Computed values

Compound & Symmetry & Case & Functional & Remark & E_f [eV per atom] & experimental value \\
\hline
BeAg2GeTe3S & P1 & - & MACE-MPA-0 (machine-learned potential) & - & -0.22 & - \\
Hf2Mn2N & Cmmm, orthorhombic & - & r2SCAN meta-GGA & - & -0.74 & - \\
Ti2PdNi3Al2 & P3m1, trigonal & - & PET-OMat-S (machine-learned potential) & - & -0.59 & - \\
CrAl4 & I4/m, tetragonal & FM & DFT-LDA & doubtful: it includes the strain energy of another functional's geometry & -0.06 & CrAl4 (ε): formation enthalpy -85.9 kJ/mol \\
Cd3SnSi2O8 & C2/m & - & SCAN & doubtful: it includes the strain energy of another functional's geometry & -1.91 & - \\
Lu2Sc6SbAs7 & Imm2, orthorhombic & - & SevenNet-l3i5 (machine-learned potential) & - & -1.32 & - \\
Y2Ag2MgGa2 & P1 & P1 order & PET-OMat-S (machine-learned potential) & - & -0.37 & - \\
AgBiTe2 & R3m & - & DFT-LDA & - & 0.07 & - \\